Simulation summary

Formula  Space group  Functional  Formation energy from the elements [eV per atom]
Ir4 Li1 Sb4 Ta3  I-42m  r²SCAN  -0.7
Li2NpO3  Cmmm  r²SCAN  -2.8
Ag2 Ca4 Sr1  P2<sub>1</sub>/m  r²SCAN  -0.2
Ra1 S16 V12  Cm  r²SCAN  -1.4
Ca2 Sb4 Sn1  P-4m2  r²SCAN+rVV10  -0.6
Na5ClF4  C2/m  r²SCAN  -2.7
HgIn3F3  P21/m  r²SCAN+rVV10  -1.5
Au1 Ti1  P4/mmm  r²SCAN  -0.4
Co3 Ga2 Nb2  R3m  r²SCAN  -0.3
Cl9 Cs3 Li1 Pu2  P-3m1  r²SCAN+U  -2.3
K2MnI5  I4mm  r²SCAN+U+rVV10  -1.1
SrMnSn  P4/nmm  r²SCAN  -0.5
Ga1 La4 Se3  Pm-3m  r²SCAN+rVV10  -1.9
Bi1 In1 O6 Pt1  P4<sub>2</sub>nm  r²SCAN  -1.1
N8 Na4 Pa3 Ta1  R-3m  r²SCAN  -1.3
YPtGa3  I4mm  r²SCAN  -0.8
Nb2 Rh4 Zn3  C2/m  r²SCAN  -0.5
Cs1 Na2 O4 Tc1  I-42m  r²SCAN  -1.7
B1 K1 O8 P2 Zn1  C2/c  r²SCAN  -2.4
Ba2Au3Ga4Sn  P-4m2  r²SCAN  -0.6
Ag1 Ca1 F1 S1  P4/nmm  r²SCAN  -2.2
Mo1 Nb1 Ta2  P4/mmm  r²SCAN  -0.1
C12H24Br2N6S3Zn  R3  r²SCAN+rVV10  -0.2
Br1 I1 O2 Y2  P4mm  r²SCAN+rVV10  -3.2
Br4 I2 K2 Zr1  C2/m  r²SCAN+rVV10  -1.7
N1 Ru1 V2  P6<sub>3</sub>/mmc  r²SCAN  -0.8
C8H17N5O5Zn  C2  r²SCAN+rVV10  -0.4
Mn1 Rb1 Sb1  P4/nmm  r²SCAN+rVV10  -0.5
Ag3 Br8 Np1  R-3m  r²SCAN+rVV10  -0.9
NiCoS4  P21/c  r²SCAN  -0.4
AgTi3S6  R-3  r²SCAN  -1.4
Al5 Cu1 Fe1 La1  Imm2  r²SCAN  -0.4